Simulation summary

| formula | system | theory | result |
|---|---|---|---|
| RuCl4 + BH3 → RuHCl3 + BH2Cl ligand-exchange transition state in the gas phase | reaction step 2 of 2 on the singlet potential energy surface | ωB97X-D3(BJ) | magnitude of the imaginary frequency 64 cm-1; Ru-B distance (additional bond between the two reactants) 2.11 Å; Ru-B Mayer bond order (additional bond between the two reactants) 0.60; Ru-H distance (additional bond between the two reactants) 1.69 Å; Ru-H Mayer bond order (additional bond between the two reactants) 0.39; total Hirshfeld charge on the first reactant's atoms -0.04 e |
| transition state of the gas-phase abstraction reaction between SiH2I2 and SiH3 to give SiH2I and SiH3I | via the spin-doublet route | ωB97X-D3(BJ) | magnitude of the imaginary frequency 119 cm-1; Si-Si distance (additional bond between the two reactants) 2.49 Å; Si-Si Mayer bond order (additional bond between the two reactants) 0.62; total Hirshfeld charge on the first reactant's atoms -0.04 e; net spin population on the first reactant's atoms 0.77 |
| transition state of the gas-phase silylation Nb((CH3)3CN)(N(CH3)2)3 + SiH4 → Nb((CH3)3CN)(N(CH3)2)2(SiH3) + HN(CH3)2 | reaction path with 2S+1 = 1 | ωB97X-D3(BJ) | magnitude of the imaginary frequency 570 cm-1; total Hirshfeld charge on the first reactant's atoms 0.40 e |
| the transition state of the gas-phase abstraction RhCl3 + H → RhCl2 + HCl | doublet path | ωB97X-D3(BJ) | magnitude of the imaginary frequency 768 cm-1; Rh-H distance (additional bond between the two reactants) 1.59 Å; Rh-H Mayer bond order (additional bond between the two reactants) 0.57; total Hirshfeld charge on the first reactant's atoms -0.07 e; net spin population on the first reactant's atoms 1.01 |
| the transition state of the gas-phase oxidative addition Ir(acac)(CO)2 + HI → IrH(acac)I(CO)2 | singlet path; acac: acetylacetonate | ωB97X-D3(BJ) | magnitude of the imaginary frequency 239 cm-1; total Hirshfeld charge on the first reactant's atoms 0.20 e |
| transition state of the gas-phase oxidative addition Rh(acac) + H2 → RhH2(acac) | singlet path, step 2 of 2; acac: acetylacetonate | ωB97X-D3(BJ) | magnitude of the imaginary frequency 426 cm-1; total Hirshfeld charge on the first reactant's atoms 0.09 e |
| the transition state of the gas-phase reaction CoCp(CO) + Si(OH)(CH3)(OSiH3)2 → CoH(OSi(CH3)(OSiH3)2)Cp(CO) | singlet path; second reactant: a molecular model of a silanol beside a methyl; surface modeled: a low-k organosilicate | ωB97X-D3(BJ) | magnitude of the imaginary frequency 1218 cm-1; total Hirshfeld charge on the first reactant's atoms 0.21 e |
| SiCl(CH3)3 + HCl → SiCl2(CH3)2 + CH4 protolysis transition state in the gas phase | reaction path with 2S+1 = 1 | ωB97X-D3(BJ) | magnitude of the imaginary frequency 424 cm-1; Si-H distance (additional bond between the two reactants) 1.82 Å; Si-H Mayer bond order (additional bond between the two reactants) 0.16; total Hirshfeld charge on the first reactant's atoms 0.26 e |
| BBr3 + HI → BBr2I + HBr protolysis transition state in the gas phase | reaction path with 2S+1 = 1 | ωB97X-D3(BJ) | magnitude of the imaginary frequency 882 cm-1; Br-I distance (additional bond between the two reactants) 3.27 Å; Br-I Mayer bond order (additional bond between the two reactants) 0.13; total Hirshfeld charge on the first reactant's atoms -0.15 e |
| transition state of the gas-phase oxidative addition Rh(acac) + N2H4 → Rh(acac)(NH2)2 | triplet path; acac: acetylacetonate | ωB97X-D3(BJ) | magnitude of the imaginary frequency 979 cm-1; total Hirshfeld charge on the first reactant's atoms -0.10 e; net spin population on the first reactant's atoms 1.47 |
| NbCl5 + N2H4 → Nb(NH2NH)Cl4 + HCl protolysis transition state in the gas phase | reaction step 2 of 2 on the singlet potential energy surface | ωB97X-D3(BJ) | magnitude of the imaginary frequency 192 cm-1; Cl-H distance (additional bond between the two reactants) 2.21 Å; Cl-H Mayer bond order (additional bond between the two reactants) 0.17; total Hirshfeld charge on the first reactant's atoms -0.31 e |
| the transition state of the gas-phase abstraction MoOCl3 + H → MoOCl2 + HCl | triplet path | ωB97X-D3(BJ) | magnitude of the imaginary frequency 1170 cm-1; total Hirshfeld charge on the first reactant's atoms -0.03 e; net spin population on the first reactant's atoms 1.35 |
| transition state of the gas-phase oxidative addition RhCp(CO) + CH3OH → RhH(CH3O)Cp(CO) | reaction path with 2S+1 = 1 | ωB97X-D3(BJ) | magnitude of the imaginary frequency 1159 cm-1; total Hirshfeld charge on the first reactant's atoms 0.20 e |
| Ga(C2H5)3 + Si2H6 → GaH(C2H5)2 + CH3CH2SiH2SiH3 ligand-exchange transition state in the gas phase | reaction path with 2S+1 = 1 | ωB97X-D3(BJ) | magnitude of the imaginary frequency 319 cm-1; Ga-Si distance (additional bond between the two reactants) 2.62 Å; Ga-Si Mayer bond order (additional bond between the two reactants) 0.30; total Hirshfeld charge on the first reactant's atoms 0.10 e |
| transition state of the gas-phase oxidative addition Rh(acac)(CO) + SiH2Cl2 → Rh(SiH2Cl)(acac)Cl(CO) | singlet path, step 2 of 2; acac: acetylacetonate | ωB97X-D3(BJ) | magnitude of the imaginary frequency 44 cm-1; total Hirshfeld charge on the first reactant's atoms 0.11 e |
| TaCl5 + Si2H6 → TaHCl4 + SiH3SiH2Cl ligand-exchange transition state in the gas phase | reaction path with 2S+1 = 1 | ωB97X-D3(BJ) | magnitude of the imaginary frequency 160 cm-1; Ta-Si distance (additional bond between the two reactants) 3.22 Å; Ta-Si Mayer bond order (additional bond between the two reactants) 0.17; total Hirshfeld charge on the first reactant's atoms 0.02 e |